Calculations on La8Ni4Zn2Sn2H (I-42m) (no spin) with r2SCAN meta-GGA yield a ρ of 6.73 g/cm³, a cohesive energy E_c of 4.09 eV per atom and a DOS at the Fermi level of 0.841 per eV per atom. Calculations on UO3 (uranium trioxide) (P6/mmm) with r2SCAN meta-GGA yield a ρ of 6.16 g/cm³, an E_hull (compound itself excluded from the hull) of 32 meV atom⁻¹ and a cohesive energy E_c of 6.70 eV per atom. Measurements on UO3 (monoclinic) find a density of 8.25 g/cm³. Calculations on Ni3ScH (Pm-3m) with r2SCAN+rVV10 yield a ρ of 7.27 g/cm³, an E_hull (compound itself excluded from the hull) of 39 meV atom⁻¹, a cohesive energy E_c of 4.61 eV per atom and a DOS at the Fermi level of 0.09 per eV per atom. Calculations on ThPd3Te4 (Pm-3n) with r2SCAN+rVV10 yield a ρ of 8.43 g/cm³, an E_hull (compound itself excluded from the hull) of 126 meV atom⁻¹, a cohesive energy E_c of 4.36 eV per atom and a DOS at the Fermi level of 0.35 per eV per atom. Calculations on RbYCu2Sb2 (P-3m1) with r2SCAN meta-GGA yield a ρ of 5.64 g/cm³, an E_hull (compound itself excluded from the hull) of -1 meV atom⁻¹, a cohesive energy E_c of 3.62 eV per atom and a DOS at the Fermi level of 0.18 per eV per atom. With r2SCAN+rVV10, we obtain for Tl2S (P-3m1) a ρ of 8.13 g/cm³, an E_hull (compound itself excluded from the hull) of 18 meV atom⁻¹, a cohesive energy E_c of 2.99 eV per atom and a DOS at the Fermi level of 0.06 per eV per atom. Measurements on Tl2S (R-3) find a density of 8.39 g/cm³ (298 K) and a cohesive energy of 2.52 eV per atom (heats of formation). With r2SCAN+D4, we obtain for Cd3(OH)6·2H2O (P-1) a ρ of 4.01 g/cm³. With r2SCAN meta-GGA, we obtain for BiNi3Sb2Te (P3m1) a ρ of 8.78 g/cm³, an E_hull (compound itself excluded from the hull) of 5 meV atom⁻¹, a cohesive energy E_c of 3.58 eV per atom and a DOS at the Fermi level of 0.37 per eV per atom. With r2SCAN+rVV10, we obtain for SnO2 (tin dioxide) (P-31m) a ρ of 7.09 g/cm³ and a cohesive energy E_c of 4.90 eV per atom. Experiment gives SnO2 (P42/mnm) a cohesive energy of 1381.1 kJ/mol, or 4.7714 eV per atom (standard enthalpy of atomisation at 298 K). Experiment gives SnO2 (cassiterite, P42/mnm) a density of 7 g/cm³ (synthetic). With DFT (PBEsol), we obtain for ZnAg2Br4 (Fd-3m) a ρ of 5.59 g/cm³. Calculations on Hg3S2F2 (I213) with r2SCAN meta-GGA yield a ρ of 8.53 g/cm³, an E_hull (compound itself excluded from the hull) of -52 meV atom⁻¹ and a cohesive energy E_c of 2.19 eV per atom. As measured, it has a density of 8.68 g/cm³ (cubic, calculated from lattice parameter, X-ray density). With r2SCAN meta-GGA, we obtain for CuAcSi (P63/mmc) a ρ of 7.56 g/cm³, an E_hull (compound itself excluded from the hull) of -40 meV atom⁻¹, a cohesive energy E_c of 4.62 eV per atom and a DOS at the Fermi level of 0.28 per eV per atom. Calculations on Ac2Rh5B4 (Fmmm) with r2SCAN meta-GGA yield a ρ of 10.29 g/cm³, an E_hull (compound itself excluded from the hull) of 3 meV atom⁻¹, a cohesive energy E_c of 6.05 eV per atom and a DOS at the Fermi level of 0.31 per eV per atom. Calculations on HfSiS (P4/nmm) with r2SCAN meta-GGA yield a ρ of 7.94 g/cm³, an E_hull (compound itself excluded from the hull) of -74 meV atom⁻¹, a cohesive energy E_c of 5.92 eV per atom and a DOS at the Fermi level of 0.12 per eV per atom. With r2SCAN+rVV10, we obtain for CdHgRh4Hf3 (I4mm) a ρ of 13.37 g/cm³, an E_hull (compound itself excluded from the hull) of 32 meV atom⁻¹, a cohesive energy E_c of 5.76 eV per atom and a DOS at the Fermi level of 0.46 per eV per atom. With r2SCAN meta-GGA, we obtain for Sn2CuNi (P-3m1) a ρ of 8.43 g/cm³, a cohesive energy E_c of 3.88 eV per atom and a DOS at the Fermi level of 0.37 per eV per atom.